{"formula": "C3 Hf1 Nb1 Ta1", "sg": "No. 107", "xc": "SCAN", "remark": "doubtful: it includes the strain energy of another functional's geometry", "formation energy [eV/atom]": -0.80}
{"formula": "As1 Ga2 N1", "sg": "No. 160", "xc": "r²SCAN", "formation energy [eV/atom]": -0.18}
{"formula": "YLaAl2O6", "sg": "R3", "xc": "r²SCAN", "formation energy [eV/atom]": -3.40}
{"formula": "Ge3SiO8", "sg": "Cc", "xc": "GGA-PBE", "formation energy [eV/atom]": -1.85}